Crystal & Symmetry & System & Method & Remark & Result \\
\hline
tetragonal AuAlSe$_{2}$ & No. 122 & - & CAM-B3LYP & - & calculated band gap 3.8 eV \\
hexagonal WMo$_{3}$S$_{4}$Te$_{4}$ & No. 187 & neutral S antisite on the Te site (site 2 of 2), 48-site supercell, all Δμ = 0 relative to the elemental phases & DFT-LDA & doubtful: it includes the strain energy of another functional's geometry & formation energy E$_{f}$ -1.3 eV \\
tetragonal CaPdMnGe$_{2}$ & No. 119 & - & DFT-LDA & - & total magnetic moment per atom 0.6 Bohr magnetons per atom \\
zircon-type hafnium(IV) silicate & - & Re on the Hf site, site fraction 1/8 & PET-OMat-S (machine-learned potential) & - & ΔE$_{sub}$ 9.5 eV \\
monoclinic LaRuSi$_{2}$ & No. 11 & Ba on the La site, site fraction 1/8 & DFT (PBEsol) & - & electronic density of states near the Fermi level (within about 0.4 eV) 0.440 states/eV per atom \\
tetragonal Mn$_{5}$ZnGa$_{4}$ & No. 123 & - & DFT (PBEsol) & - & θ$_{D}$ from elastic constants 440.6 K \\
monoclinic Ga$_{4}$AlIn$_{3}$As$_{6}$Sb$_{2}$ & No. 8 & - & DFT (r2SCAN) & - & ΔH$_{f}$ -0.4 eV/atom \\
tetragonal Mg$_{2}$TiSn & No. 123 & neutral missing Sn atom, 32-atom supercell & hybrid DFT (HSE06) & - & electronic density of states near the Fermi level (within about 0.4 eV) 0.487 states/eV per atom \\
rhombohedral SrNiSi$_{2}$ & No. 166 & (10$\bar{1}$0)-oriented surface, thickness t = 4.5 Å & hybrid DFT (HSE06) & doubtful & electronic density of states near the Fermi level (within about 0.2 eV) 0.339 states/eV per atom \\
rhombohedral Mg$_{2}$Ga$_{3}$AlO$_{8}$ & No. 160 & neutral missing O atom (next to 1 Al and 3 Ga), 28-site supercell, all Δμ = 0 relative to the elemental phases & hybrid DFT (HSE06) & doubtful: it includes the strain energy of another functional's geometry & formation energy E$_{f}$ 6.0 eV \\
trigonal Mo$_{3}$SnS$_{6}$Se$_{2}$ & No. 156 & neutral missing Mo atom (site 3 of 3), 36-site supercell, all Δμ = 0 relative to the elemental phases & DFT (r2SCAN) & doubtful: it includes the strain energy of another functional's geometry & formation energy E$_{f}$ 5.8 eV \\
tetragonal SrNbIr & No. 129 & (1 0 0)-oriented surface, thickness t = 6.8 Å & DFT (r2SCAN) & - & γ$_{surf}$ 1.4 J m⁻² \\